First-principles data

interstitial O near the interface of SiO2 on the polar faces of 4H-SiC, depth 5.0 Å in the amorphous SiO2 from interface 2 with the C-face (000-1) 4H-SiC, bonds to 2 Si when charged 0, to 2 Si when charged -2 by HISS (remark: one site in one model; its depth differs with its charge; the same calculation in HSE06 missed its lab check) -> ε(0/-1) − E_VBM, 4H-SiC 2.40 eV